Computed values

1. (0001)-oriented Pt₂Ni surface (P3̄m1, no. 164), film 6.5 angstroms in thickness: DFT (PBE) WF 5.33 eV
2. Ti4Mo4C5 (Cm), neutral C vacancy (site 1 of 4), 26-atom cell: r2SCAN meta-GGA mean density of states in a window of roughly ±0.4 eV centred on EF 0.588 states/eV per atom
3. rutile tungsten dioxide: DFT (PBEsol) lattice parameter along the a axis 4.955 Å, c-axis length 2.670 Å, crystallographic density Dx 10.94 g/cm3, average distance from each atom to its closest neighbor 1.964 Å, smallest interatomic separation 1.964 Å; vs experimental value: WO2 (monoclinic, P21/c): density 10.8 g/cm³ (298 K)
4. α-Si3N4 (P31c), S substituting for N (site 1 of 4), 1 in 16: revPBE net spin magnetic moment per cell 0.998 Bohr magnetons, maximum atom-resolved spin moment 0.131 Bohr magnetons
5. (010)-oriented FeB-type hafnium monosilicide surface, film 3.8 angstroms in thickness: DFT (PBEsol) mean density of states in a window of roughly ±0.2 eV centred on EF 0.625 states/eV per atom
6. Al₄As₃P (P4̄3m, no. 215): GFN1-xTB (tight binding) G_Hill 30.47 GPa, Hill-averaged Young's modulus 79.72 GPa, ω_max(Γ) of the simulation cell 386.7 cm^-1, formation energy referenced to the F4̄3m phases of AlAs and AlP -20.06 meV atom⁻¹, isotropic Poisson ratio (VRH) 0.308, empirical-model Hv 4.601 GPa
7. BaHCl (P4/nmm), (100) surface, 11.1 Å film: PBE+D3 EA 1.28 eV
8. LiBiCl2Br2 (Cmmm): PBEsol+D3(BJ) (remark: without LO-TO splitting) highest optical phonon frequency at Γ 275 cm^-1